DFT results

At the r2SCAN+rVV10//rev-vdW-DF2 level, CH3O adsorbed on Ru(0001) precovered with 2.0 CH2CHCHCH2 per nm² (1.02 nm² cell) (remark: the same calculation in rev-vdW-DF2 missed its lab check on clean surfaces) shows a formation energy (against CH4(g), H2O(g) and H2(g)) of 0.59 eV and a change in adsorption energy from the clean surface (positive if weaker) of 0.27 eV. At the optB88-vdW//rev-vdW-DF2 level, CHC adsorbed on Ir(111) precovered with 3.9 N per nm² (1.03 nm² cell) (remark: the same calculation in rev-vdW-DF2 missed its lab check on clean surfaces) shows a formation energy (against CH4(g) and H2(g)) of 3.17 eV and a change in adsorption energy from the clean surface (positive if weaker) of 0.55 eV. According to optB88-vdW//rev-vdW-DF2, OH adsorbate on Rh(111) predosed with 1.3 hfac per square nanometre (1.57 nm² cell, hfac: hexafluoroacetylacetonate) (remark: the same calculation in rev-vdW-DF2 missed its lab check on clean surfaces) has a formation energy (against H2O(g) and H2(g)) of -0.23 eV. According to r2SCAN meta-GGA, a missing C atom near the SiO₂/4H-SiC(11-20) interface (0.7 Å into the 4H-SiC from interface 1, at a site bonded to 4 Si, Fermi level at the VBM of 4H-SiC, against graphite) (remark: one site in one model; includes a wider rearrangement of the stack; not converged with the cell's size; not checked against measurements) has a formation energy (charge +2) of 0.65 eV. At the r2SCAN+rVV10//rev-vdW-DF2 level, SiHI₂ adsorbate on CoSi₂(111) (Si termination) precovered with diisopropyl-diazabutadiene at 0.7 nm⁻² (1.49 nm² cell, iPr-dad: 1,4-diisopropyl-1,4-diazabutadiene) (remark: the same calculation in rev-vdW-DF2 missed its lab check on clean surfaces) shows a formation energy (against HI(g), SiH4(g) and H2(g)) of -3.16 eV.